DFT results

With r2SCAN+rVV10 shifted to the HSE06 gap, we obtain for orthorhombic MnCeKTe<sub>3</sub> in Cmcm a n(0) of 2.36, a clamped-ion dielectric permittivity ε(∞) of 5.56, a real refractive index (589 nm) of 2.51, a static electronic birefringence of 0.146, a birefringence Δn at 589 nm of 0.201 and a photon energy hν at the 1 per micron onset of direct absorption of 2.45 eV.

Calculations on cubic InAgRhY in F-43m with r²SCAN yield an In 5s PDOS per atom integrated over occupied states of 1.2, an occupied In 5s band centre relative to E<sub>F</sub> of -6.19 eV, an In 5p PDOS per atom integrated over occupied states of 2.4 and an occupied In 5p band centre relative to E<sub>F</sub> of -2.69 eV.